Calculated properties

Calculations on PF3-precovered Mo(110) (3.6 PF3 per nm²) with adsorbed (CH3)3CNH2 (1.12 nm² cell) with rev-vdW-DF2 yield a shortest bond from adsorbate N to surface Mo of 2.31 Å, a longest C-C bond length within the adsorbate of 1.54 Å and a C-N bond length within the adsorbate of 1.52 Å.

Calculations on SiMe2(NMe2)2 adsorbed on bare β-Mo2N(001) (coverage 0.69 per nm², intact) with vdW-DF2 (remark: the surface is metastable, as it has a lower form) yield a shortest bond from adsorbate N to surface Mo of 2.54 Å.